Formula  Space group  Case  Method  Remark  Surface energy [J/m2]
BaCu2GeS4(10-13) surface  P3_121, No. 152  -  r2SCAN+rVV10  may be polar  0.7
Ta2V2C3  C2/m  (101) surface  DFT-r2SCAN  -  2.3
Ti4MnRu3(101) surface  P4/mmm, No. 123  -  DFT-r2SCAN  -  2.8
ordered PtSe0.25S0.75(102) surface  P-4m2, No. 115  -  DFT-r2SCAN  -  0.9
ordered Mg0.2Zn0.8O(150) surface  Cmc2_1, No. 36  -  DFT-r2SCAN  -  1.2
Al4Sb3As  P-43m  (310) surface  r2SCAN+rVV10  -  0.9
NbAu2(11-21) surface  P6/mmm, No. 191  -  DFT-r2SCAN  -  1.9
In4As3S(101) surface  I-42m, No. 121  -  r2SCAN+rVV10  -  0.4
Ca2TaMoO6(010) surface  P2_1/c, No. 14  -  r2SCAN+U+rVV10  -  1.8
Ba2CoSi2O7  P-421m  (101) surface  DFT-r2SCAN  -  0.9
Sm3WO7(100) surface  C222_1, No. 20  -  DFT-r2SCAN  -  1.3
Heusler Ni2VAl(331) surface  -  no spin  DFT-r2SCAN  -  2.3
Sc3Zr2C2N2(0001) surface  R-3m, No. 166  -  DFT-r2SCAN  -  1.6
Ba3Sc4O9(01-12) surface  R-3m, No. 166  -  DFT-r2SCAN  -  0.9
Ni4GaGe3(31-2) surface  Cm, No. 8  no spin  DFT-r2SCAN  -  1.5
BaTiSi3O9(10-11) surface  P-6c2, No. 188  -  DFT-r2SCAN  perhaps lowered by a distortion  1.3
Ti5O8(011) surface  P1, No. 1  -  DFT-r2SCAN  -  1.2
In4SnSe8  R3m  (12-32) surface  DFT-r2SCAN  -  0.3
LaMoO4(11-1) surface  C2/c, No. 15  -  DFT-r2SCAN  -  0.9
Zr5BN4(101) surface  C2/m, No. 12  -  DFT-r2SCAN  -  1.6
La5CuAg4(105) surface  P4/mmm, No. 123  -  DFT-r2SCAN  -  0.8
HfZn8Si7Sb16(213) surface  I-4, No. 82  -  DFT-r2SCAN  may be polar  0.6
Ca6HfO8(111) surface  Fm-3m, No. 225  -  DFT-r2SCAN  -  1.6
Ag16ZnB15Se32(101) surface  I-4, No. 82  -  DFT-r2SCAN  -  0.3